With r2SCAN+rVV10, we obtain for AlGaS2 (space group Cm) (remark: doubtful: it includes the strain energy of another functional's geometry) an energy of formation of -0.92 eV/atom.

Calculations on CsI2 (space group C2/m) with DFT-r2SCAN yield a mean distance from the I site to its first shell of neighbours of 3.089 Å.

With LC-ωPBE, we obtain for Hg3Se2Te (space group P3m1) a calculated smallest direct gap of 3.760 eV.

With PET-MAD-S 1.6+D3(BJ) (machine-learned potential), we obtain for HgB2C8N8 (space group P-3m1) (+3% biaxial strain in the (0001) plane) a lowest optical phonon at the zone centre (negative if imaginary) of 60.33 cm⁻¹.

With DFT-HSE06, we obtain for CaZn5S4Se2 (space group P3m1) a calculated smallest direct gap of 2.503 eV and a hole mass (harmonic mean over directions) of 0.833 m_e.

Calculations on MgCdSeS (space group P1) with rev-vdW-DF2 yield a mean electron mass of 0.16 m_e.

With DD-RSH-CAM, we obtain for ScI3 (space group R-3) ((0001)-plane biaxial strain: -1.5%) a calculated smallest direct gap of 4.016 eV.

Calculations on Co7Ga (space group Fm-3m) with DFT-PBEsol yield a calculated band gap of 0.00 eV.

Calculations on Rb2AuAgSe2 (space group C2/m) with optB88-vdW yield a volume of 36.0 Å³/atom.

With PBE0, we obtain for zircon-type GdAsO4 (sheared by +3.38% between the [110] and [001] axes) a calculated band gap of 6.80 eV.

Calculations on In4Ge2TeS (space group I-4) with DFT-PBEsol yield an energy of formation of -0.14 eV/atom.

Calculations on Hg6Se5Te (space group P3m1) (same cell size and shape as Cd6Se5Te) with DFT-HSE06 yield a calculated band gap of 0.00 eV.